Task: estimate the r2SCAN+rVV10 result for a freestanding Hf0.5Zr0.5O2 membrane with (011) faces and 8 cation layers, derived from the polar oIII polymorph (Pca2_1) (P ∥ c, alternating Hf/Zr planes, 5 H2O(ads)/37 Å² on each face) (remark: not checked against measurements).
Answer: total energy of the corresponding bulk phase relative to the bulk m-phase (P21/c) 38.7 meV per cation

Task: estimate the HSE06 on r2SCAN+rVV10 geometries result for a freestanding ZrO2 membrane with (001) faces and 2 cation layers, derived from the polar oIII polymorph (Pca2_1) (bulk P ∥ c, 1×2 cell, 1 × (O²⁻ addition at the +P face, O²⁻ removal at the −P face) per 53 Å² cell, ±P as cut) (remark: not checked against measurements).
Answer: total energy of the corresponding bulk phase relative to the bulk m-phase (P21/c) 62.7 meV per cation

Task: estimate the one-shot HSE06 on r2SCAN+rVV10 orbitals and geometries result for a free-standing (110) film of 6 cation layers cut from tetragonal (P42/nmc) HfO2 (indexed on a 3.6 × 3.6 × 5.2 Å cell, with 1 × (O replaced by 2 Cl) on each face per 26 Å² cell) (remark: not checked against measurements).
Answer: total energy of the corresponding bulk phase relative to the bulk m-phase (P21/c) 155.5 meV per cation